monoclinic ordered Mg₀.₈Zn₀.₂Se in C2/m / PBE / effective mass of electrons 0.29 m_e
tetragonal InPbS₂ in P4/mmm / PBEsol / formation enthalpy -0.48 eV per atom